Computed values

We ran r2SCAN on GaIn2N3 (Cm) and found that its volume is 14.0 Å³/atom.